DFT results

| Crystal | Symmetry | Case | Functional | d(Ga–As) of the most stretched bond at shear strain γ = 17.5% [Å] | d(Ga–As) of the most stretched bond at shear strain γ = 21% [Å] | d(Ga–As) of the most stretched bond at shear strain γ = 24.5% [Å] | d(Ga–As) of the most stretched bond at shear strain γ = 28% [Å] | d(Ga–As) of the most stretched bond at shear strain γ = 31.5% [Å] | d(Ga–As) of the most stretched bond at shear strain γ = 33.3% [Å] |
|---|---|---|---|---|---|---|---|---|---|
| GaAs | F-43m | ordered alloy with Mn on 1 of 8 Ga sites, neutral Ga7MnAs8 cell of symmetry F-43m, in shear on (111) along [11-2], other stresses relaxed | r2SCAN | 2.487 | 2.498 | 2.511 | 2.527 | 2.546 | 2.562 |